Calculated properties

Ag2Zr(SeO3)2F2 in Cmce by r2SCAN meta-GGA → Ag 4d orbital occupancy per atom 9.9, mean energy of the filled silver 4d states measured from the valence band edge -1.59 eV, Zr 4d orbital occupancy per atom 1.6, mean energy of the filled zirconium 4d states measured from the valence band edge -5.24 eV, Se 4p orbital occupancy per atom 2.1, mean energy of the filled selenium 4p states measured from the valence band edge -5.75 eV
CsRb2TlBi2 in Ibam by r2SCAN+rVV10 → Cs 5p orbital occupancy per atom 6.0, mean energy of the filled cesium 5p states measured from the valence band edge -9.90 eV, Rb 4p orbital occupancy per atom 6.0, mean energy of the filled rubidium 4p states measured from the valence band edge -12.22 eV, Tl 6s orbital occupancy per atom 1.4, mean energy of the filled thallium 6s states measured from the valence band edge -5.92 eV
Ca2Ir2Cu in Immm by r2SCAN meta-GGA → Ir 5d orbital occupancy per atom 8.3, EF-referenced center of mass of the occupied Ir 5d partial DOS -2.90 eV, Cu 3d orbital occupancy per atom 9.8, EF-referenced center of mass of the occupied Cu 3d partial DOS -3.03 eV
Nb3CuAl3Si2 in P-62m by r2SCAN meta-GGA → Si 3p orbital occupancy per atom 2.8, EF-referenced center of mass of the occupied Si 3p partial DOS -4.40 eV
TiVWMo in F-43m by r2SCAN meta-GGA → Mo 4d orbital occupancy per atom 5.4, EF-referenced center of mass of the occupied Mo 4d partial DOS -2.22 eV
La2FeGa2Ge4 in I4/mmm by r2SCAN meta-GGA → Ga 4s orbital occupancy per atom 1.2, EF-referenced center of mass of the occupied Ga 4s partial DOS -6.23 eV, Ga 4p orbital occupancy per atom 1.9, EF-referenced center of mass of the occupied Ga 4p partial DOS -3.64 eV, Ge 4s orbital occupancy per atom 1.4, EF-referenced center of mass of the occupied Ge 4s partial DOS -8.58 eV
BaZnSiO4 in P63 by r2SCAN meta-GGA → Ba 5p orbital occupancy per atom 5.9, mean energy of the filled barium 5p states measured from the valence band edge -10.40 eV, Zn 3d orbital occupancy per atom 9.9, mean energy of the filled zinc 3d states measured from the valence band edge -3.93 eV, Si 3p orbital occupancy per atom 0.9, mean energy of the filled silicon 3p states measured from the valence band edge -3.64 eV
Zr4NiRu in I422 by r2SCAN meta-GGA → Zr 4d orbital occupancy per atom 3.0, EF-referenced center of mass of the occupied Zr 4d partial DOS -1.77 eV, Ni 3d orbital occupancy per atom 8.8, EF-referenced center of mass of the occupied Ni 3d partial DOS -2.36 eV, Ru 4d orbital occupancy per atom 7.4, EF-referenced center of mass of the occupied Ru 4d partial DOS -2.74 eV
La3AuAl3Sn2 in P-62m by r2SCAN meta-GGA → Al 3p orbital occupancy per atom 2.1, EF-referenced center of mass of the occupied Al 3p partial DOS -3.01 eV, Sn 5s orbital occupancy per atom 1.3, EF-referenced center of mass of the occupied Sn 5s partial DOS -7.48 eV, Sn 5p orbital occupancy per atom 2.7, EF-referenced center of mass of the occupied Sn 5p partial DOS -2.26 eV
Cs2RbInBi2 in Ibam by r2SCAN+rVV10 → Cs 5p orbital occupancy per atom 6.0, mean energy of the filled cesium 5p states measured from the valence band edge -9.71 eV, Rb 4p orbital occupancy per atom 6.0, mean energy of the filled rubidium 4p states measured from the valence band edge -12.29 eV, In 5s orbital occupancy per atom 1.2, mean energy of the filled indium 5s states measured from the valence band edge -4.86 eV
CsCrP2O2Se4S in C2 by r2SCAN+rVV10 → O 2p orbital occupancy per atom 4.9, mean energy of the filled oxygen 2p states measured from the valence band edge -5.73 eV, Se 4p orbital occupancy per atom 4.2, mean energy of the filled selenium 4p states measured from the valence band edge -3.49 eV, S 3p orbital occupancy per atom 4.5, mean energy of the filled sulfur 3p states measured from the valence band edge -3.39 eV
Ca2Pd3Cu in R-3m by r2SCAN meta-GGA → Pd 4d orbital occupancy per atom 9.6, EF-referenced center of mass of the occupied Pd 4d partial DOS -2.92 eV, Cu 3d orbital occupancy per atom 9.8, EF-referenced center of mass of the occupied Cu 3d partial DOS -2.65 eV
ScNb3(PO4)6 in R3 by r2SCAN meta-GGA → O 2p orbital occupancy per atom 5.0, mean energy of the filled oxygen 2p states measured from the valence band edge -2.84 eV
Rh5PdPt6 in Immm by r2SCAN meta-GGA → Rh 4d orbital occupancy per atom 8.2, EF-referenced center of mass of the occupied Rh 4d partial DOS -2.76 eV, Pd 4d orbital occupancy per atom 9.2, EF-referenced center of mass of the occupied Pd 4d partial DOS -3.02 eV, Pt 5d orbital occupancy per atom 8.9, EF-referenced center of mass of the occupied Pt 5d partial DOS -3.67 eV
Pd3Ga2Al8 in Cmmm by r2SCAN meta-GGA → Al 3p orbital occupancy per atom 2.0, EF-referenced center of mass of the occupied Al 3p partial DOS -4.28 eV
Tm2(C2O4)3·6H2O in P-1 by r2SCAN+rVV10 → Tm 5d orbital occupancy per atom 1.2, mean energy of the filled thulium 5d states measured from the valence band edge -4.00 eV, H 1s orbital occupancy per atom 0.4, mean energy of the filled hydrogen 1s states measured from the valence band edge -6.86 eV, C 2p orbital occupancy per atom 1.9, mean energy of the filled carbon 2p states measured from the valence band edge -6.25 eV